Simulation summary

* K4IrS4 in C2/m: PBEsol+SOC (remark: not the ground state) magnetization M 0.3 μB per atom
* Na2AuCoO4 in Pm, at 8 GPa: LMBJ magnetization M 0.0 μB per atom